Sc2IrO6 in P321 by r²SCAN => V/N 11.7 Å^3/atom
Fe1 Se3 Sn1 in P-1 by r2SCAN+rVV10 => V/N 24.5 Å^3/atom
Be1 Cr2 in I4/mcm by r²SCAN => V/N 11.9 Å^3/atom
Cu2Ga2O5 in Cmc21 by r²SCAN => V/N 9.7 Å^3/atom